Calculated properties

r2SCAN meta-GGA run on Sc2BiSbO8 in Immm finished: ΔH_f = -2.35 eV per atom
r2SCAN meta-GGA run on BiPO4 in Cmcm finished: ΔH_f = -2.09 eV per atom; vs experiment: BiPO4 (monoclinic, P21/c): formation enthalpy -2.026 eV/atom
HSE06 hybrid DFT run on LaAgO in P4/nmm (remark: doubtful: it includes the strain energy of another functional's geometry) finished: ΔH_f = -2.09 eV per atom
rev-vdW-DF2 run on Ti₂ZrHfS₄Se₄ in C2/m finished: ΔH_f = -1.37 eV per atom
HSE06 hybrid DFT run on PdNb2S2Se4 in C2/m (remark: doubtful: it includes the strain energy of another functional's geometry) finished: ΔH_f = -0.87 eV per atom
PET-OMat-S+D3(BJ) (machine-learned potential) run on Hf₂S₃Se in P3̄m1 finished: ΔH_f = -1.61 eV per atom
HSE06 hybrid DFT run on SnAg₂MgTe₄ in I4̄2m finished: ΔH_f = -0.43 eV per atom
HSE06 hybrid DFT run on HfNi₂Ge₂ in I4/mmm (remark: doubtful: it includes the strain energy of another functional's geometry) finished: ΔH_f = -0.54 eV per atom